crystal; case; theory; remark; average tail tilt angle from the surface normal [deg]
unmodified platinum (111); ordered monolayer of the carboxylic acid C13H10O2 (R-COOH → RCOO* + ½ H2, R = biphenyl-4-yl), 5 molecules/nm², 2 per cell; rev-vdW-DF2; "this kind of calculation missed its lab check; such tilts were far too large"; 6.5
pristine (101) face of TiO2 in the anatase structure; ordered monolayer of C6H6O (R-OH → RO* + H*, R = phenyl, H* on a surface anion), 5.17 molecules/nm², 2 per cell; rev-vdW-DF2; "this kind of calculation missed its lab check; such tilts were far too large"; 12.5
unmodified rhodium (111); ordered monolayer of the alkyne C8H6 (R-C≡CH → RCC* + ½ H2, R = phenyl), 4.02 molecules/nm², 2 per cell; rev-vdW-DF2; "this kind of calculation missed its lab check; such tilts were far too large"; 21
unmodified gold (111); ordered monolayer of the amine C6H7N (R-NH2 → RNH2*, R = phenyl), 4.58 molecules/nm², 2 per cell; rev-vdW-DF2; "this kind of calculation missed its lab check; such tilts were far too large; without the herringbone reconstruction; no molecule is bonded to the surface"; 44
clean ZrN(100) surface; ordered monolayer of the amine C6H7N (R-NH2 → RNH2*, R = phenyl), 4.77 molecules/nm², 2 per cell; rev-vdW-DF2; "this kind of calculation missed its lab check; such tilts were far too large"; 31
clean α-Al2O3(1-102) surface; ordered monolayer of the thiol C10H5F17S (R-SH → RS* + H*, R = 1H,1H,2H,2H-perfluorodecyl, H* on a surface anion), 2.74 molecules/nm², 2 per cell; rev-vdW-DF2; "this kind of calculation missed its lab check; such tilts were far too large"; 48
bare hexagonal La2O3(0001); ordered monolayer of the carboxylic acid C19H38O2 (R-COOH → RCOO* + H*, R = octadecyl, H* on a surface anion), 2.99 molecules per nm², 2 per cell; rev-vdW-DF2; "this kind of calculation missed its lab check; such tilts were far too large; includes a rearrangement of the surface"; 59.5
unmodified nickel (111); ordered monolayer of the amine C6H7N (R-NH2 → RNH2*, R = phenyl), 3.85 molecules/nm², 2 per cell; rev-vdW-DF2; "this kind of calculation missed its lab check; such tilts were far too large"; 40
unpassivated θ-TaN(0001), Ta-terminated; ordered monolayer of the phosphonic acid C10H6F17O3P (R-PO(OH)2 → RPO3H* + ½ H2, R = 1H,1H,2H,2H-perfluorodecyl), 3.84 molecules/nm², 2 per cell; rev-vdW-DF2; "this kind of calculation missed its lab check; such tilts were far too large; a head's P has sunk onto the metal, so it's no plain phosphonate; a packing that reacted further is lower, so the layer may not last; a proton has passed between the heads, so the equation gives their average form"; 20.5
adsorbate-free monoclinic ZrO2(001) surface; ordered monolayer of the thiol C18H38S (R-SH → RS* + H*, R = octadecyl, H* on a surface anion), 2.48 molecules/nm², 2 per cell; rev-vdW-DF2; "this kind of calculation missed its lab check; such tilts were far too large; includes a rearrangement of the surface"; 65
unmodified iridium (111); ordered monolayer of the carboxylic acid C7H5F9O2 (R-COOH → RCOO* + ½ H2, R = 1H,1H,2H,2H-perfluorohexyl), 3.14 molecules/nm², 2 per cell; rev-vdW-DF2; "this kind of calculation missed its lab check; such tilts were far too large"; 45
Si(111), with one OH on each top Si atom; ordered monolayer of the aminosilane C12H29NSi (O-H* + R-SiMe2(NMe2) → O-SiMe2R* + HNMe2, R = octyl), 3.13 molecules/nm², 2 per cell; rev-vdW-DF2; "this kind of calculation missed its lab check; such tilts were far too large; includes a rearrangement of the surface"; 39
bare wurtzite ZnO(10-10); ordered monolayer of the phosphonic acid C12H24F3O3P (R-PO(OH)2 → RPO3H* + H*, R = 12,12,12-trifluorododecyl, H* on a surface anion), 3.98 molecules per nm², 2 per cell; rev-vdW-DF2; "this kind of calculation missed its lab check; such tilts were far too large; protons moved, so the layer isn't quite the equation's product"; 43
unmodified tungsten (110); ordered monolayer of the carboxylic acid C8H8O2 (R-COOH → RCOO* + ½ H2, R = benzyl), 4.72 molecules/nm², 2 per cell; rev-vdW-DF2; "this kind of calculation missed its lab check; such tilts were far too large; a carboxylate has bent over, and binds through its carbon too"; 37
4H-SiC(0001), with one OH on each top Si atom; ordered monolayer of the silanetriol C11H26O3Si (O-H* + R-Si(OH)3 → O-Si(OH)2R* + H2O, R = undecyl), 4.88 molecules per nm², 2 per cell; rev-vdW-DF2; "this kind of calculation missed its lab check; on the hexagonally stacked one of this polytype's two terraces; such tilts were far too large; the silanes aren't cross-linked"; 32
α-quartz SiO2(0001) with 9.7 geminal silanols per nm²; ordered monolayer of the aminosilane C10H16F9NSi (O-H* + R-SiMe2(NMe2) → O-SiMe2R* + HNMe2, R = 1H,1H,2H,2H-perfluorohexyl), 3.25 molecules per nm², 2 per cell; rev-vdW-DF2; "this kind of calculation missed its lab check; such tilts were far too large"; 11